DFT results

When Pb4HfZrTi2O12 (space group I4mm) is calculated with DFT-PBE (remark: doubtful: it includes the strain energy of another functional's geometry), the E_mix (ref. Pb2ZrTiO6 and Pb2HfTiO6, both P4mm) is 0.783 meV per atom.